{"formula": "Ge3SnSi2N8", "sg": "R-3m", "xc": "PBE+D3(BJ)", "remark": "doubtful: it includes the strain energy of another functional's geometry", "ΔH_mix relative to Ge3Si3N8 (R-3m) and Ge3Sn3N8 (R-3m) [meV/atom]": 92.15}